r²SCAN run on MnInGe [I4mm, No. 107] finished: DOS near EF (about ±0.2 eV) = 0.585 states/eV per atom, mean carrier speed at the Fermi energy = 6.508 10⁵ m/s, near-EF spin polarization = -45.95 %, largest local magnetic moment (spin contribution) = 3.563 μB